Computed values

Within DFT (r2SCAN), monoclinic strontium europium bismuth oxide Sr2EuBiO6 [P21/c, #14] is found to have a crystallographic density Dx of 6.90 g/cm^3, an energy above the lowest-energy combination of other phases of -32 meV/atom and an atomisation energy per atom of 4.98 eV/atom.